{"formula": "BeIn2P2S", "sg": "P-6m2", "xc": "DFT-r2SCAN", "ρ [g cm⁻³]": 4.046, "mean NN distance [Å]": 2.339, "a [Å]": 4.029, "unit-cell parameter c [Å]": 9.711, "⟨d⟩ from the In site to its 6 NNs [Å]": 2.748}
{"formula": "Sn2Ge5Si", "sg": "Fmm2", "xc": "DFT-PBEsol", "ρ [g cm⁻³]": 5.174, "mean NN distance [Å]": 2.491}